Calculated properties

| crystal | space group | case | theory | remark | result |
|---|---|---|---|---|---|
| reaction of W(CH3)6 gas with 6 H2O2 gas to form solid tungsten, 6 CO2(g) and 15 H2(g) | - | - | CCSD(T) with measured sublimation enthalpies | - | ΔH_rxn(298 K) -18.53 eV |
| gaseous MoCl3(OiPr) | - | name: trichloro(isopropoxo)molybdenum | G0W0@ωB97X-D3(BJ)//ωB97X-D3(BJ) | not checked against measurements | BE of occupied level 25 (levels counted from the highest, degeneracies grouped) 31.1 eV |
| clean NiSi(010) (Pnma setting, b the shortest axis) | - | C atom (in C8H24N4Ta; bonded to 3 H and N; one of 8 alike) of reacted Ta(NMe2)5 (split into C8H24N4Ta (on Ni and Si) and C2H6N (on Ni and Si)), adsorbate coverage of 0.44 per nm² | RPBE ΔSCF on r2SCAN+rVV10 geometries | its lab check passed, but had no case like this; the thin slab distorts; the surface is metastable, as it has a lower form; other products may be lower; a charge-transfer final state, so the main line may lie higher | EB(C 1s) (EF = 0, calibrated to one experimental line) 286.34 eV |
| third transition state in the aqueous cleavage of the Si-Si bond of Si(SiH3)3-SiH3 (a cluster model of silicon) by water (helped by NH3) | - | 3 further explicit waters, etchant at 1 mol/L, associative path; at this point: H transfer | ωB97M-V/SMD//B3LYP-D4 | - | bond order (Wiberg) of the Si–Si linkage to the departing fragment 0.03; intrinsic atomic orbital partial charge on the central silicon atom 0.49 e; IAO-derived partial atomic charge on the Si being displaced -0.09 e |
| wurtzite ZnO | No. 186 | Na_Zn defect, charge -1, C3v symmetry, atom: the defect's Na, with 4 O as neighbours | HSE06 at r2SCAN's lattice | - | Einstein frequency along the stiffest axis (all other atoms fixed) 290 cm⁻¹ |
| cyclo[CCCHCHCHCH] adsorbed on Si-terminated Mo5Si3(110) | - | - | RPBE//rev-vdW-DF2 | the same calculation in rev-vdW-DF2 missed its lab check | E_f (vs. CH4(g), H2(g)) 7.64 eV |
| α-Ge | - | C_Ge-N_Ge, at the measured lattice, charge -2, spin 1/2, about C1 symmetry, nucleus: C with 1 N at 1.24 Å and 2 Ge at 2.05 to 2.10 Å, part of the defect, 4.3 Å from the atom with the most spin | r2SCAN on HSE06 geometries | probably depends on the cell's size | ∫(ρ↑ − ρ↓) dV over the atom's Voronoi cell 0.003 electrons |
| amorphous In-Ga-Zn oxide (In:Ga:Zn = 2:1:3) | - | In atom (with a share of the trapped electrons; neighbours O at 2.12, 2.18 and 2.23 Å; nearest metal In at 3.05 Å; 3.04 Å from the defect) at an O vacancy holding one H (charge -1; as H on metal; the missing O was bonded to 2 In and 2 Zn; nearest metals Zn at 1.8 Å, Zn at 1.9 Å, In at 2.4 Å, In at 3.1 Å and Zn at 3.5 Å) | r2SCAN meta-GGA | a learned potential made the glass; the structure isn't a minimum in HSE06; it may ionize in a larger cell; metals trap two of the electrons, and in HSE06 such forms are almost never as stable as charge +1 | change in s-orbital occupation in the atomic sphere relative to the same atom in the defect-free structure 0.14 |
| fluorinated monoclinic HfO2(001), with 7.6 bridging F per nm² | - | C atom (bonded to H and 2 C; one of 3 alike) of intact adsorbed pyridine, coverage 0.95 per nm² | PBEsol ΔSCF on r2SCAN+rVV10 geometries | not checked against measurements; one of several forms of this termination; the surface is metastable, as it has a lower form | C 1s core-level shift with respect to C with H and 2 C neighbors in free pyridine, mean over 3 such atoms 0.30 eV |
| reaction WCl6(g) + 5 SiH3CH3(g) → WSi2(s) + 3 SiCl2(g) + 15/2 H2(g) + 5 CH3(g) | - | - | CCSD(T) with measured sublimation enthalpies and rev-vdW-DF2's formation energy of the solid | - | ΔH_rxn(298 K) 8.65 eV |
| wurtzite GaN | No. 186 | Fe_Ga-O_N, charge 0, spin 2, about Cs symmetry, nucleus: Ga with 4 N at 1.92 to 1.96 Å, 3.12 Å from the atom with the most spin, mean of 2 alike | HSE06 hybrid DFT | - | ⁶⁹Ga nuclear quadrupole coupling eQV_zz/h -5.81 MHz; η_EFG 0.80; ∫(ρ↑ − ρ↓) dV over the atom's Voronoi cell 0.007 electrons; atomic s spin population ρs (PAW sphere) 0.002 electrons; p-orbital spin population in the atom's PAW sphere 0.003 electrons; d-projected spin magnetization within the atom's PAW sphere 0.002 electrons |
| amorphous phase of GeSe2 | - | one triplet O2 molecule | r2SCAN on r2SCAN+rVV10 geometries | not checked against measurements; a learned potential made the glass; the search can miss sites where the gas takes an electron or reacts; in some cells the top is approximate, as no saddle converged | activation energy for permeation, from the gas phase to the top of the easiest path through the glass (median of 5 cells) 0.60 eV; median diffusion barrier over 5 cells (highest point on the lowest-barrier path through the glass, relative to the lowest-energy site) 0.68 eV |
| reaction Rh(MeCp)(chd)(g) + 5/4 chd(g) → Rh(s) + 13/4 C6H6(g) + 11/4 H2(g) | - | chd: 1,3-cyclohexadiene | ωB97M-V with measured sublimation enthalpies | this method missed its lab check | ΔH_rxn(298 K) -1.13 eV |
| bare Ir(111) | - | C atom (bonded to H and 2 C, and to Ir of the surface; C-C 1.48 to 1.51 Å, C-surface Ir 2.10 Å; one of 3 alike) of intact adsorbed RuCp2, coverage 0.98 per nm² | RPBE ΔSCF on r2SCAN+rVV10 geometries | not checked against measurements; partly dissociated, with a bond stretched by over 18%; at best metastable, as a reacted form is lower | C 1s CLS (reference: C bonded to H, 2 C and Ru in RuCp2 gas, adsorbate-free surface WF added) -0.95 eV |
| I-adsorbed Si(100) (θ = 13.5 I/nm², clean starting surface: p(2×2), buckled dimers) | - | periodic surface cell, 1.18 nm² in area | HSE06//r2SCAN+rVV10 | a rebuilt layer, which a real surface needn't reach; r2SCAN+rVV10 missed its lab check on level shifts | E_VBM − E_vac for the upper half of the slab -5.69 eV; LUMO energy of the top half of the slab with respect to the vacuum level -4.61 eV |
| GaAl3P4 | P-43m | Pb on Ga's site, an ordered alloy, with the pure elements as reservoirs | HSE06 hybrid DFT | not checked against measurements | ΔHf (EF = E_VBM + Eg/2) 1.92 eV; defect charge state q (EF at midgap) 1 e; formation energy (charge +1, Fermi level at VBM) 0.77 eV; formation energy (charge 0, Fermi level at VBM) 2.53 eV; formation energy (charge -1, Fermi level at VBM) 4.66 eV |
| MgZn7Se8 | F-43m | Nb on Mg's site, an ordered alloy | r2SCAN with HSE06 band edges | a charge may not be stable; a further charge may be stable | highest stable charge state 3 e |
| gas-phase ion-pair formation e⁻ + Co(C2Me2)(CO)2(NO) → Co(CO)2(NO)⁻ + MeC≡CMe⁺ + e⁻ | - | C2Me2: 2-butyne | ωB97M-V//ωB97X-D3(BJ) | not checked against measurements; spin-contaminated | Eth (thermochemical, 0 K) 8.49 eV |
| SiH2CH3 on Si-terminated TaSi2(10-12) with 6.5 I atoms per nm² preadsorbed | - | slab area 1.53 × 10⁻¹⁴ cm² per cell | optB88-vdW//rev-vdW-DF2 | the same calculation in rev-vdW-DF2 missed its lab check on clean surfaces; an adsorbed state may be short-lived; the search may have missed a lower arrangement of the layer | ΔEf (vs. CH4(g), SiH4(g), H2(g)) 0.73 eV; weakening of adsorption relative to the clean surface (positive if weaker) 1.35 eV |
| CH2CC adsorbed on Co/Si-terminated CoSi2(110) | - | - | rev-vdW-DF2 | - | shortest interfacial C–Si bond, adsorbate C to surface Si 1.83 angstrom; shortest interfacial C–Co bond, adsorbate C to surface Co 2.06 angstrom; r_max(C–C), adsorbate-internal bonds 1.44 angstrom; d(C–H) in the adsorbate 1.10 angstrom |
| the intermediate in the aqueous cleavage of the Ga-N bond of GaCl2(H2O)-NHGa(OH)2(H2O) (a cluster model of GaN) by HF | - | 3 further explicit waters, etchant at 1 mol/L, a path on which the metal first binds the new group; at this point: with the bond whole and a new group other than water on the metal | B3LYP-D4/C-PCM | - | Ga–N_LG distance (LG: leaving group) 1.951 angstrom; interatomic distance between Ga and F in the new bond 1.829 angstrom; angle between the newly formed bond and the leaving-group bond 109 deg |
| bare Ru(0001) surface | - | band of the W-F stretch of F bonded to W (one mode per cell) at the reacting site after the step WF4* → WF3* + F* (earlier: WF6 dissociates at its bond to F, then the fragment gives F to the face), computational cell 1.0 nm² in area | rev-vdW-DF2 | the product may have lower forms | average length of the stretching bonds 1.894 angstrom |
| gaseous SbH(tBu)2 | - | name: bis(tert-butyl)hydridoantimony | binary-encounter-Bethe (BEB) theory on Hartree-Fock orbitals with an ωB97M-V threshold | not checked against measurements | electron-impact TICS at 8 eV 0.00141 Å²; electron-impact TICS at 10 eV 0.691 Å²; electron-impact TICS at 12 eV 1.70 Å²; electron-impact TICS at 15 eV 4.02 Å²; electron-impact TICS at 20 eV 9.84 Å²; electron-impact TICS at 30 eV 18.4 Å² |
| a-InZnO (In:Zn = 5:1) | - | O atom (neighbours In at 2.11 Å (which has 5 O), In at 2.12 Å (5 O), In at 2.23 Å (6 O), In at 2.27 Å (6 O); 3.8 Å from the defect) at an O vacancy (charge +2; the missing O was bonded to 3 In; nearest metals In at 1.9 Å, In at 2.1 Å, In at 3.0 Å, In at 3.6 Å and In at 3.7 Å) | r2SCAN with a full core hole | such values missed their lab check; a learned potential made the glass; includes a lasting rearrangement of the glass | E_onset(with defect) − E_onset(without defect) for the same atom's O K-edge absorption -0.27 eV; centre-of-gravity shift of the O K-edge absorption spectrum with respect to the same atom in the defect-free cell 0.56 eV |
| cubic C | No. 227 | C_i-C_i, charge 0, C1 symmetry, local vibrational mode: the 5th highest of 5 found about its light atoms, mostly of atoms other than the defect's C and C | r2SCAN meta-GGA | the defect has a further local mode, which wasn't calculated | harmonic wavenumber 1536 cm⁻¹; ω_harm (both defect ¹²C → ¹³C) 1530 cm⁻¹ |
| SiH(CH3)3* → Si(CH3)3* + H* on Mo(110) already carrying 8.0 × 10¹⁴ Cl adatoms/cm² | - | slab area 1.12 × 10⁻¹⁴ cm² per cell | harmonic transition-state theory on r2SCAN+rVV10//rev-vdW-DF2 | the same calculation in rev-vdW-DF2 missed its lab check on clean surfaces' barriers; the layer rearranges into a higher form than its reference, and a lower one may exist; may be too fast, as any rise to the separated fragments isn't counted | log10(kf/s⁻¹) at 200 °C 5.7; log10(kf/s⁻¹) at 300 °C 6.7; log10(kf/s⁻¹) at 400 °C 7.4; base-10 logarithm of the reaction probability per incident gas molecule at 300 °C, if not blocked by the layer -6.0 |
| surface reaction H2O* → OH* + H* over PtSi(011), Si-terminated, axes b < a < c, with a preadsorbed Si density of 15.8 per nm² | - | slab area 1.58 × 10⁻¹⁴ cm² per cell | optB88-vdW//rev-vdW-DF2 | the same calculation in rev-vdW-DF2 missed its lab check on clean surfaces' barriers; the surface itself rearranges; the layer rearranges into a lower form than its reference; an adsorbed state may be short-lived; the search may have missed a lower arrangement of the layer | activation energy of the reverse reaction from the separately adsorbed products 2.10 eV |
| AlAs (F-43m) with Ge on 6.25% of the As sites (1.4×10²¹ cm⁻³) | - | periodic array of neutral dopants, at the undoped r2SCAN lattice, no spin-orbit coupling | LAK on r2SCAN geometries | not checked against measurements | number of free holes per dopant atom 1 |
| a-GaZnO (Ga:Zn = 1:1) | - | O atom (neighbours Ga at 1.81 Å (which has 4 O), Zn at 1.88 Å (4 O), Zn at 1.96 Å (4 O)), melt-quench model no. 5, without defects, 1 eV smearing, energy calibration from the experimental ZnO peak position | r2SCAN with a full core hole | such values missed their lab check; a learned potential made the glass | O K-edge absorption onset at a cross section of 0.25 Mb 532.42 eV; absorption-weighted mean photon energy ⟨E⟩ at the O K edge from 528 to 548 eV 538.70 eV; photon energy hν of the single maximum in the O K-edge photoabsorption cross-section 537.0 eV |
| the aqueous cleavage of the Si-O bond of Si(NH2)(OH)2-OSiH3 (a cluster model of silicon oxynitride) by OH⁻ with N(CH3)4⁺ | - | 3 further explicit waters, etchant at 1 mol/L, its parts already together, an alternative to the lowest path found, associative path | ωB97M-V/C-PCM//B3LYP-D4 | this method missed its lab check | maximum Gibbs energy rise from the reactants or any minimum to a later transition state at 25 °C 71.5 kJ mol⁻¹ |
| RuCp2 adsorbed on AlN(10-10), with one OH on each top Al and one H on each top N | - | coverage 1.08 per nm², intact | HSE06-D3//r2SCAN+rVV10 | not checked against measurements; the surface is metastable, as it has a lower form | energy of adsorption, negative when adsorption is favorable -0.62 eV |
| parallel bilayer of CdI2-type ZnCl2 on GaS sliding from AbbA BcA to AbbA CaB stacking | - | registry given bottom first, anions in caps, strained to a shared lattice constant a | DFT-LDA | not checked against measurements | peak interlayer shear stress (out of AbbA BcA stacking) 242 MPa |